crystal; case; theory; remark; quadrupole coupling C_Q of ¹⁷O [MHz]
amorphous form of InGaZnO4; "O atom (bonded to 2 In and 1 Ga; 3.54 Å from the defect) at an O vacancy (charge 0; the missing O was bonded to 3 In and 1 Zn; nearest metals In at 1.7 Å, Zn at 1.7 Å, In at 2.3 Å, In at 2.6 Å and Ga at 3.6 Å)"; HSE06 on r2SCAN geometries; "such values missed their lab check; a learned potential made the glass"; 6.26